Calculated properties

PBEsol + Landauer transport gives the fcc Cu Σ13 (320)[001] symmetric tilt GB with Ag at the boundary (on Cu sites, solute coverage 4.34 atoms/nm²) (remark: the same calculation in r2SCAN missed its lab check on pure metals' clean boundaries; may not be converged) a specific resistance added to the clean boundary's of 0.052 fΩ m², a specific resistance of 0.168 fΩ m², a mean electron reflection probability of 16.4 % and a Landauer conductance per area of 0.9754 ×10¹⁵ S/m².

HSE06 gives polar orthorhombic (Pca21) ZrO2 with Lu on 12.5% of the cation sites and compensating vacancies on 3.12% of the O sites (zero external stress, one Zr28Lu4O62 SQS supercell, one domain, index 1 for the long axis and 3 for the polar axis, pointing along P relative to fluorite) (remark: not checked against measurements; the polar phase is strongly distorted; functionals disagree widely) a piezoelectric constant d33,f of a clamped film (along c) of -0.56 pm/V.

PBEsol ΔSCF on r2SCAN+rVV10 geometries predicts that a C atom (in C5H10O2; bonded to 2 O and C, and to C of the surface) of reacted tBuCOOH (turned into C6H13O2 (with CH3 from the slab, on Si)) on CH3-terminated amorphous SiO2 (4.1 Si-CH3 nm⁻²) (coverage = 0.69/nm2) (remark: not checked against measurements; one small patch, and a learned potential made the glass; other products may be lower) has a core-level C 1s binding-energy shift (relative to C bonded to 2 O and C in gaseous tBuCOOH) of -1.74 eV.

r2SCAN+rVV10//rev-vdW-DF2 gives the reaction CH3C* → CH3* + C* on Si-terminated HfSi(210) (axes b < c < a) (remark: the same calculation in rev-vdW-DF2 missed its lab check) an activation barrier from the adsorbed reactant of 2.12 eV.